First-principles data

Formula & Case & Theory & Partial charge of the reacting In atom at the transition state from Bader analysis [e] \\
\hline
bare Mo(110) & reaction InCp → In* + C5H5* (InCp = (cyclopentadienyl)indium) at a full inhibitor layer of aniline (bound by aniline → C6H6N* + ½ H2; 2.6 per nm²), less one molecule per cell,, 1.54 nm² cell & r2SCAN+rVV10 & 0.37 \\